{"compound": "hexagonal La5Sn3", "space_group": "P63/mcm", "system": "elements: metals", "method": "DFT (r2SCAN)", "remark": "another defect is cheaper", "lowest E_f (antisite pair) [eV]": 3.17}
{"compound": "orthorhombic ZrRhGe", "space_group": "Pnma", "system": "elements: metals", "method": "DFT (r2SCAN)", "lowest E_f (antisite pair) [eV]": 2.32}